Computed values

Task: estimate the SevenNet-0 (machine-learned potential) result for CuScAl<sub>4</sub>O<sub>8</sub> [R3m] (remark: without LO-TO splitting).
Answer: highest phonon wavenumber at q = 0 (without LO–TO splitting) 739 cm⁻¹

Task: estimate the r²SCAN result for PtS [P42/mmc] (+0.75% shear strain between [110] and [001]) (remark: without LO-TO splitting).
Answer: highest phonon wavenumber at q = 0 (without LO–TO splitting) 472 cm⁻¹

Task: estimate the GGA-PBEsol result for Sc<sub>3</sub>CuIn<sub>3</sub>Si<sub>2</sub> [P-62m] (remark: without LO-TO splitting).
Answer: highest phonon wavenumber at q = 0 (without LO–TO splitting) 292 cm⁻¹

Task: estimate the GGA-PBEsol result for Pb<sub>2</sub>ZnSnSe<sub>4</sub> [P2/m] (remark: without LO-TO splitting).
Answer: highest phonon wavenumber at q = 0 (without LO–TO splitting) 157 cm⁻¹

Q: What does GGA-PBEsol give for Cs<sub>4</sub>TlBr<sub>5</sub> [I4] (remark: without LO-TO splitting)?
A: The highest phonon wavenumber at q = 0 (without LO–TO splitting) is 86 cm⁻¹.

Q: What does SevenNet-0 (machine-learned potential) give for W<sub>3</sub>Nb [Pmm2] (remark: without LO-TO splitting)?
A: The highest phonon wavenumber at q = 0 (without LO–TO splitting) is 265 cm⁻¹.

Q: What does r²SCAN give for Mg<sub>2</sub>LaNbO<sub>6</sub> [R3] (remark: without LO-TO splitting)?
A: The highest phonon wavenumber at q = 0 (without LO–TO splitting) is 708 cm⁻¹.

Task: estimate the GGA-PBEsol result for SrGe2S3 [P-3m1] (remark: without LO-TO splitting).
Answer: highest phonon wavenumber at q = 0 (without LO–TO splitting) 272 cm⁻¹